DFT results

Task: estimate the DFT (r2SCAN) result for a P atom occupying an Al lattice site in AlN (spin-polarized, total moment 1 μB at charge state -1 and 0 μB at charge state -2) (remark: one charge is never the lowest (negative U); such barriers missed their lab check, and real ones can be far lower).
Answer: classical electron-capture energy barrier from the crossing of the configuration-coordinate curves, initial charge -1 0.00 eV and Marcus electron-capture barrier, q = -1 0.00 eV

Q: What does hybrid DFT (HSE06) give for a defect pair of a Zr atom occupying a Hf lattice site and a S atom occupying an O lattice site in baddeleyite-type HfO₂ (charge +1, spin 1/2, on the O site with 3 Hf at a mean 2.08 Å, about C1 symmetry, nucleus: O with 1 Zr at 2.06 Å and 2 Hf at 2.10 to 2.15 Å, 3.0 Å from the atom with the most spin) (remark: this charge is never the stable one)?
A: The Fermi contact hyperfine coupling a_iso of ¹⁷O is -6.12 MHz, the axial component of the ¹⁷O hyperfine tensor, (A∥ − A_iso)/2 is -3.86 MHz, the quadrupolar coupling constant χ of oxygen-17 is 1.76 MHz, the η_EFG is 0.55, the N↑ − N↓ in the atom's Voronoi cell is 0.026 electrons and the PAW-sphere s spin population of the atom is 0.001 electrons.

Q: What does DFT (r2SCAN) give for a defect pair of an interstitial F atom and a La atom occupying a Zr lattice site in monoclinic ZrO₂ (P2₁/c, no. 14) (energetically preferred configuration in each charge state) (remark: not checked against measurements)?
A: The lowest principal value of the elastic dipole tensor for q = -2, EF = E_VBM (positive = expansive) is 16.6 eV, the intermediate principal value of the elastic dipole tensor (positive = expansive) for charge state -2, Fermi level at the VBM is 19.5 eV and the largest principal value of the elastic dipole tensor in charge state -2 with the Fermi level at the VBM (positive for lattice expansion) is 26.9 eV.

Task: estimate the rev-vdW-DF2//r2SCAN+rVV10 result for the reaction InMe3 → InMe2* + Me* (dissociative adsorption) on bare Cu2O(111) (lateral cell size 1.24 nm²) (remark: not checked against measurements; a more strongly bound state lies off this path; includes a rearrangement of the surface; the gas binds more strongly elsewhere, from where a barrier would be higher; the reference surface relaxed to a lower form; the surface rearranged as it relaxed).
Answer: adsorption energy prior to reaction (negative values indicate binding) -1.73 eV

Task: estimate the LAK on r2SCAN geometries result for hexagonal SiC (4H, P6₃mc) with 1.3×10²¹ Mg atoms/cm³ occupying 2.78% of the C positions (periodic array of neutral dopants, site beside 4 Si (quasi-cubic), at the undoped r2SCAN lattice, site symmetry 1, no spin-orbit coupling) (remark: not checked against measurements; another form is close in energy, and other methods may prefer it).
Answer: band velocity ratio to the undoped crystal, valence band, unfolded from the dopant superlattice, at the one-hole-per-dopant level 0.93, surviving spectral weight of the unfolded band (VB, at the energy for 1 hole/dopant) 84 %, valence-band weight on Mg at the depth one hole per dopant would empty the band to 0.2 % and pre-doping valence-band weight on the substituted host atom at the energy reached by one hole per dopant 1.9 %

Task: estimate the PBEsol ΔSCF on r2SCAN+rVV10 geometries result for an O atom (in OH; bonded to H, and to Ge of the surface) of the adsorbed product of the step H2O → OH* + H* (H2O dissociates at a bond to H) on bare (100)-oriented germanium surface with asymmetric dimers in a primitive (2×2) pattern (adsorption density 0.78 nm⁻²) (remark: not checked against measurements; the product may have lower forms).
Answer: O 1s CLS relative to O coordinated to 2 H in an isolated H₂O molecule -3.84 eV

Q: What does DFT-PBEsol give for grain boundary diffusion of Pb along the Σ5 (310)[001] symmetric tilt grain boundary in fcc Rh (remark: the same calculation in r2SCAN missed its lab check)?
A: The energy of Pb in the substitutional position above its ground-state configuration there is 0.00 eV, the substitutional lead–rhodium vacancy pair energy relative to the most stable lead state there is 0.67 eV and the energy of the Pb interstitial/interstitialcy relative to the lowest-energy Pb configuration there is 1.03 eV.

Task: estimate the DFT (r2SCAN) result for W diffusion along the Σ7 (0001) twist grain boundary in hcp Ru (remark: this method missed its lab check).
Answer: vacancy-mediated migration barrier of substitutional W on Ru sites along [31̄2̄0], as an W–vacancy pair 1.67 eV and vacancy-mediated migration barrier of substitutional W on Ru sites along [1̄54̄0], as an W–vacancy pair 1.67 eV

Task: estimate the r2SCAN ΔSCF on r2SCAN+rVV10 geometries result for a surface Ti atom (bonded to 5 O, and to C of the adsorbate; 0.7 Å below the adsorbate-free surface's top heavy atom) beside intact adsorbed AlMe3 on bare anatase TiO2(101) (coverage 0.86 per nm²) (remark: its lab check passed, but had no case like this; less sure for a transition metal in a compound).
Answer: initial-state contribution to the Ti 2p3/2 core-level shift relative to the substrate peak 0.00 eV

Q: What does DFT-PBEsol give for Ag_6 on unpassivated Si(100) p(2×2) (buckled-dimer reconstruction) (putative global minimum, unreacted with the surface) (remark: the same calculation in r2SCAN+rVV10 missed its lab check; may include a change of the surface itself)?
A: The binding energy per atom relative to isolated adatoms (positive = bound) is 0.25 eV and the energy required to detach a single atom from the cluster onto the bare surface as an isolated adatom is 0.37 eV.

Task: estimate the hybrid DFT (HSE06) result for an O atom (bonded to 1 H at 0.98 Å, 1 Si at 1.67 Å and 1 Zn at 2.13 Å; bonded to the added H; 0.1 Å into the amorphous InGaZnO4 from the interface) at an O vacancy with added H (charge +3; 0.6 Å into the amorphous InGaZnO4 from the interface) in a stack of amorphous SiO2 on amorphous InGaZnO4 (model 2) (remark: one small model of the interface; includes a wider rearrangement of the stack; atoms move off their sites; the passivant doesn't stay bonded at the defect).
Answer: oxygen partial atomic charge (IAO scheme, ground state) -0.89 e

Q: What does rev-vdW-DF2 give for the reaction ZrCpCl3* + AlH3* → ZrCpCl2* + AlH3Cl* on Al-terminated D023-ZrAl3(110) (remark: the saddle is mainly another motion than the bond's breaking; further bonds break past the saddle)?
A: The transition-state Zr–Cl bond length for the bond being broken is 2.77 angstrom, the transition-state Cl–Al distance for the bond being formed is 2.90 angstrom, the absolute value of the transition-state imaginary frequency, frozen slab is 188 cm^-1, the net charge on the adsorbate at the saddle point (Bader partitioning) is -2.12 e and the zero-point energy correction to the forward activation energy is -0.04 eV.